First-principles data

| Crystal | Space group | System | Method | Remark | Result |
|---|---|---|---|---|---|
| amorphous HfO2 | - | reaction Hf-O + H2S → Hf-SH + H-O of one molecule with one Hf-O bond, at one 2.12 Å bond picked for a low transition state, with the attacked Hf bonded to 7 O, and the leaving O to 3 Hf at angles of 103° and 141° to the bond | PBE0-D3(BJ) on r2SCAN+rVV10 geometries | barely checked against measurements; a learned potential made the glass; other bonds change too; probably about 0.2 eV too low, to judge by coupled cluster on molecules; the search is unsure in glasses with a metal; the attacked bond doesn't fully break; a higher saddle may lie on the way | barrier height ΔE‡ relative to the infinitely separated molecule and glass 1.03 eV; energy barrier relative to the most stable pre-reaction complex at the bond 0.87 eV |
| α-cristobalite SiO2(101) with 4.9 single silanols per nm² | - | etch step (*O)SiF3 + HCOOH(g) → *OH + SiF3(OCHO)(g) (HCOOH breaking the last Si-O back bond; once the site has reacted with 2 HF), 1.63 nm² cell | r2SCAN+rVV10 | - | final-state length of the newly formed O–H bond 0.96 Å |
| a single W adatom on Si(100)-(2×1), with one H on each dimer atom | - | - | DFT-PBEsol | the same calculation in r2SCAN+rVV10 missed its lab check on metal adatoms; the adatom is metastable, as it's lower once it enters or rearranges the surface; it lies within the top layers, so is no ordinary adatom; it has partly or wholly broken a bond of the surface | adatom adsorption energy E_ads (gas-phase atom as zero, negative if bound) -5.016 eV |
| bare monoclinic ZrO2(-111) | - | Cl atom (bonded to Mo, and to Zr of the surface; Cl-Mo 2.70 Å, Cl-surface Zr 2.56 Å) of intact adsorbed MoOCl4, coverage 0.75 per nm² | PBEsol ΔSCF on r2SCAN+rVV10 geometries | its lab check passed, but had no case like this; partly dissociated, with a bond stretched by over 18% | Cl 2p3/2 binding energy (referenced to the vacuum level of the adsorbate-free surface, calibrated to one measured line) 203.29 eV |
| the reaction Pt(cyclo[CH2CH2CHCHCH2CHCHCH])* → Pt* + cyclo[CH2CH2CHCHCH2CHCHCH]* on Pt(111) | - | - | RPBE//rev-vdW-DF2 | the saddle has no imaginary mode on a rigid slab; the barrier may be too low, as DFT didn't follow the whole path; the barrier may be far too high, as the path may not begin at the reactant's lowest pose; DFT didn't follow the whole path | activation energy from the adsorbed reactant 1.77 eV |
| amorphous Ga-Zn-O with Ga:Zn = 2:1 | - | Zn atom (bonded to 4 O; to 3 O without the defect; 2.30 Å from the defect) at interstitial H (charge -1; as a hydroxyl; nearest metals Zn at 2.3 Å, Ga at 2.5 Å, Ga at 3.1 Å, Zn at 3.4 Å and Ga at 3.4 Å) | DFT-r2SCAN | not checked against measurements; a learned potential made the glass; metals trap two of the electrons; without the cell's charged background, about 0.2 eV higher per unit of positive charge; with the core hole its sign may differ | Zn 1s XPS binding energy shift (initial-state approximation) referenced to the mean of all Zn sites in the defect-free film -0.48 eV; defect-induced initial-state shift in the Zn 1s binding energy of the same atom -0.82 eV |
| surface-hydroxylated (0001) α-Al2O3 (areal density of bridging OH = 15.3 nm⁻²) | - | surface O atom (bonded to H and 2 Al, and to Al of the adsorbate; donating 2 H bonds to O; 0.1 Å above the adsorbate-free surface's top heavy atom) beside the adsorbed product of the step O-H* + AlH3(NEtMe2) → O-AlH2(NEtMe2)* + H2, coverage 0.73 per nm² | r2SCAN+rVV10 | the product may have lower forms | bonded O–H distance 0.98 Å; O-Al bond length (min) 1.86 Å; longest O–Al bond length 2.05 Å; O–Al(ads) bond length 2.02 Å; shortest donated H-bond distance d(H···O) 1.90 Å |
| InGaZnO4 | P2/m | Li on Zn's site next to Sn on In's site, with its cations ordered, on the In site with 6 O neighbours at a mean 2.19 Å, net spin 1 μB at charge +1 and 0 μB at charge 0, in a metastable form at charge +1 | DFT-HSE06 | the pair isn't bound at some charges; such energies were too low in their lab check | vertical optical emission energy, conduction band to defect, charge +1 before capture 1.63 eV; optical ionization energy (vertical) for hole detrapping from charge +1 1.39 eV |